Relaxed structures from a DFT study of the aqueous equilibrium [TeF(OH)3(H2O)] ⇌ [TeOF(OH)2]⁻ + H2O + H⁺

They can include metastable forms and fragments. Learned potentials proposed many of the starting structures.

A dissolved species (1 F, 2 H, 3 O and 1 Te atoms, charge -1, singlet), relaxed in B3LYP-D4 in a continuum of water:
7
pbc="F F F"
Te -0.89 -0.005 0.163
F -1.656 -1.991 0.376
O 0.46 -1.018 -0.93
O -0.123 -0.129 1.844
O 0.145 1.73 -0.331
H 1.088 -0.369 -1.296
H 0.975 1.782 0.176

A dissolved species (1 F, 4 H, 4 O and 1 Te atoms, charge -1, singlet), relaxed in B3LYP-D4 in a continuum of water:
10
pbc="F F F"
Te 0.45 0.565 0.352
F -1.287 1.647 1.125
O 0.295 -0.865 1.896
O -1.065 -0.443 -0.479
O 1.622 -0.745 -0.701
O 0.422 1.702 -1.408
H -0.291 -1.596 1.636
H -1.878 -0.002 -0.173
H 1.81 -1.515 -0.137
H -0.076 1.252 -2.111

A dissolved species (1 F, 2 O and 1 Te atoms, charge -1, singlet), relaxed in B3LYP-D4 in a continuum of water:
4
pbc="F F F"
Te 0.35 -0.19 -0.576
F -1.636 0.257 -0.47
O 0.343 -1.431 0.801
O 0.943 1.363 0.245

A dissolved species with 12 outer waters (1 F, 26 H, 15 O and 1 Te atoms, charge -1, singlet), relaxed in B3LYP-D4 in a continuum of water:
43
pbc="F F F"
Te -0.581 1.129 -1.042
F -1.066 -0.066 -2.772
O -1.555 -0.365 -0.193
O -0.275 2.013 0.801
O 1.139 0.392 -1.084
H -1.685 -0.26 0.795
H 0.132 1.402 1.464
O 3.33 1.912 -0.747
H 2.518 1.347 -0.861
H 3.864 1.449 -0.085
O -2.706 2.467 1.869
H -2.732 3.234 2.459
H -1.784 2.436 1.496
O -4.244 2.366 -0.497
H -3.738 2.429 0.341
H -4.264 1.407 -0.703
O -0.125 -3.399 -0.047
H -0.162 -3.143 -1.007
H 0.253 -4.29 -0.04
O 2.378 -1.383 -2.742
H 1.917 -0.682 -2.217
H 2.971 -1.809 -2.085
O 0.679 0.169 2.675
H 1.11 -0.499 2.078
H 1.315 0.363 3.38
O -2.051 -0.201 2.455
H -2.403 0.714 2.458
H -1.115 -0.102 2.739
O 1.668 -1.465 0.769
H 1.469 -0.772 0.08
H 1.025 -2.188 0.563
O 3.819 -2.522 -0.588
H 4.628 -2.038 -0.366
H 3.122 -2.147 0.005
O -0.13 -2.595 -2.664
H -0.591 -1.725 -2.704
H 0.815 -2.331 -2.761
O -4.158 -0.402 -1.091
H -3.226 -0.483 -0.777
H -4.681 -0.915 -0.457
O 1.744 3.918 0.45
H 2.402 3.313 0.044
H 0.978 3.322 0.61
